## Fe5CoPtNi5 in Cm, #8
r2SCAN results
net magnetic moment μ: 1.67 Bohr magnetons per atom

## (110)-oriented ZrNbMn2 surface in P4/mmm, #123, 6.5 Å film
PBEsol results
net magnetic moment μ: 0.62 Bohr magnetons per atom

## HoFe3B2 in P6/mmm, #191
r2SCAN results
net magnetic moment μ: 1.47 Bohr magnetons per atom

## TbCo2B2 in I4/mmm, #139
HSE06 results
remark: not the ground state
net magnetic moment μ: 1.21 Bohr magnetons per atom

## HfVO4 in Pmmm, #47
LDA results
net magnetic moment μ: 0.17 Bohr magnetons per atom

## (110)-oriented Mn2IrAl surface in F-43m, #216, 8.3 Å film
LDA results
net magnetic moment μ: 1.82 Bohr magnetons per atom

## (11-20)-oriented PtPdNi2 surface in R-3m, #166, 5.3 Å film
r2SCAN results
net magnetic moment μ: 0.68 Bohr magnetons per atom

## (110)-oriented FeCo2Pt surface in P4mm, #99, 3.7 Å film
HSE06 results
remark: doubtful: the cells may be in different spin or electronic states, so their differences needn't come from the stated change
net magnetic moment μ: 1.99 Bohr magnetons per atom

## TbAl2Ge2 in P-3m1, #164
HSE06 results
net magnetic moment μ: 1.15 Bohr magnetons per atom

## (0001)-oriented CrCo3 surface in P6_3/mmc, #194, 7.8 Å film
LDA results
remark: doubtful
net magnetic moment μ: 0.31 Bohr magnetons per atom

## CsTiTe2 in C2/c, #15
r2SCAN+SOC results
net magnetic moment μ: 0.25 Bohr magnetons per atom

## MnFe3Co, film, in (010) orientation,, about 8 Å thick (on the ordered crystal's own axes), with Pd for the outermost Mn
HISS results
net magnetic moment μ: 2.60 Bohr magnetons per atom

## (001)-oriented B1 chromium nitride surface, 18.2 Å film
r2SCAN+rVV10 results
remark: not the ground state
net magnetic moment μ: 1.47 Bohr magnetons per atom

## (001)-oriented Ir2Co surface in C2/m, #12, 12.0 Å film
optPBE-vdW results
net magnetic moment μ: 0.56 Bohr magnetons per atom

## chromium gallium carbide in R-3m, #166
TM results
net magnetic moment μ: 0.44 Bohr magnetons per atom

## Fe2Pd8Pt in C2/m
AM05 results
net magnetic moment μ: 0.83 Bohr magnetons per atom

## (10-10)-oriented manganese selenide surface in P6_3mc, #186, 14.3 Å film
r2SCAN results
remark: not the ground state
net magnetic moment μ: 2.50 Bohr magnetons per atom

## (110)-oriented FePd2Zn surface in P4/mmm, #123, 7.8 Å film
PBEsol results
net magnetic moment μ: 0.85 Bohr magnetons per atom

## FePt4Ni4 in I4/mmm, #139
PBEsol results
net magnetic moment μ: 0.77 Bohr magnetons per atom

## MnSeF in P3m1, #156, 2D sheet, 3 layers
r2SCAN+rVV10 results
net magnetic moment μ: 1.33 Bohr magnetons per atom

## MoVSe2Te2 in Pm, #6, 2D sheet, 3 layers
optB86b-vdW results
net magnetic moment μ: 0.10 Bohr magnetons per atom

## (100)-oriented Co3NiSiGe surface in Pmn2_1, #31, 7.4 Å film
r2SCAN results
net magnetic moment μ: 0.74 Bohr magnetons per atom

## (11-20)-oriented AgMnSe2 surface in R3m, #160, 5.5 Å film
HSE06 results
remark: not the ground state
net magnetic moment μ: 1.00 Bohr magnetons per atom

## Ta2Fe3Co, film, in (10-10) orientation,, about 12 Å thick (on the ordered crystal's own axes), with Mn for the outermost Fe
PBEsol results
net magnetic moment μ: 0.70 Bohr magnetons per atom